First-principles data

## ζ′-Au<sub>5</sub>Sn, under biaxial strain of -3% in the (0001) plane
r2SCAN meta-GGA results
remark: doubtful: the k-mesh, or the interpolation on it, may be too coarse
average DOS within approximately ±0.2 eV of the Fermi level: 0.284 states/eV per atom
strain energy: 20.14 meV per atom

## Sc<sub>4</sub>PdPt<sub>2</sub>Ga (R-3m, No. 166), under uniaxial strain of +0.75% in the [0001] direction
HISS results
calculated band gap: 0.00 eV

## FeCo<sub>2</sub>Zn (Fm-3m, No. 225)
HSE06 hybrid DFT results
lowest ω<sub>opt</sub>(Γ) (< 0 if imaginary): 172.2 1/cm

## Hg3BeS4 (R3m)
PET-OMAD-S (machine-learned potential) results
G<sub>Hill</sub>: 17.33 GPa
E<sub>VRH</sub>: 47.51 GPa
C<sub>11</sub>: 74.75 GPa
C<sub>12</sub>: 45.02 GPa
C<sub>13</sub>: 50.44 GPa
C<sub>33</sub>: 132.8 GPa

## beta-Cr<sub>2</sub>N (P-31m, No. 162)
DFT (PBEsol) results
average DOS within approximately ±0.2 eV of the Fermi level: 1.032 states/eV per atom

## Cd<sub>8</sub>GaSi (P1, No. 1), constrained to the In<sub>8</sub>GaSi lattice
DFT (PBEsol) results
mean nearest-neighbour (NN) spacing: 2.869 Å
mean radius of the first coordination shell around the cadmium site: 3.249 Å

## TaIrNi<sub>2</sub> (P4/mmm, No. 123)
r2SCAN meta-GGA results
B<sub>0</sub>: 273 GPa

## W<sub>5</sub>Al<sub>2</sub>C<sub>3</sub> (R-3m, No. 166), (11-20) in-plane biaxial strain of -4.5%, no out-of-plane cell relaxation
DFT (PBEsol) results
average DOS within approximately ±0.2 eV of the Fermi level: 0.567 states/eV per atom
strain energy: 108.2 meV per atom
average in-plane normal stress (+ tensile, − compressive): -32.68 GPa